- TaVGe (P4/nmm), (100) surface, 8.9 Å film: MGGAC mean density of states in a window of roughly ±0.2 eV centred on E$_{F}$ 0.649 states/eV per atom
- Ta$_{2}$W intermetallic, (110) slab, about 9 Å thick ({611} on the underlying cubic axes): WC mean density of states in a window of roughly ±0.2 eV centred on E$_{F}$ 1.011 states/eV per atom
- Ba$_{2}$YS$_{3}$ (barium yttrium sulfide), (10$\bar{1}$0) slab, about 14 Å thick (on the ordered crystal's own axes), with Pb for the outermost Ba: HSE mean density of states in a window of roughly ±0.2 eV centred on E$_{F}$ 0.327 states/eV per atom
- TiPt8 (I4/mmm), (100) surface, 12.4 Å film: r²SCAN (remark: doubtful) mean density of states in a window of roughly ±0.2 eV centred on E$_{F}$ 1.046 states/eV per atom
- Pd$_{8}$AuIn$_{2}$ intermetallic (C2/m), (0 0 1) surface, 12.1 Å film: HSE mean density of states in a window of roughly ±0.2 eV centred on E$_{F}$ 0.355 states/eV per atom
- Ti$_{6}$AuGa$_{5}$ intermetallic (Immm), (0 0 1) surface, 17.7 Å film: HSE mean density of states in a window of roughly ±0.2 eV centred on E$_{F}$ 0.567 states/eV per atom
- Hf3Ir3GaGe2 (P-62m), (10-10) surface, 11.3 Å film: HSE mean density of states in a window of roughly ±0.2 eV centred on E$_{F}$ 0.457 states/eV per atom
- Nb$_{5}$Ga$_{3}$ intermetallic, (101) slab, about 11 Å thick, with W for the outermost Nb: r²SCAN mean density of states in a window of roughly ±0.2 eV centred on E$_{F}$ 0.777 states/eV per atom
- AuAl intermetallic (I4/mcm), (1 1 0) surface, 12.3 Å film: GGA-PBEsol (remark: doubtful) mean density of states in a window of roughly ±0.2 eV centred on E$_{F}$ 0.332 states/eV per atom
- Heusler MnRu2Ga (Fm-3m), (110) surface, 4.2 Å film: GGA-PBEsol (remark: not the ground state; doubtful) mean density of states in a window of roughly ±0.2 eV centred on E$_{F}$ 0.916 states/eV per atom
- Au$_{2}$SnSb$_{2}$ (gold tin antimonide) (R$\bar{3}$m), (10$\bar{1}$1) surface, 10.6 Å film: GGA-PBEsol mean density of states in a window of roughly ±0.2 eV centred on E$_{F}$ 0.419 states/eV per atom
- CaIrSn (P4/nmm), (100) surface, 4.4 Å film: GGA-PBEsol mean density of states in a window of roughly ±0.2 eV centred on E$_{F}$ 0.902 states/eV per atom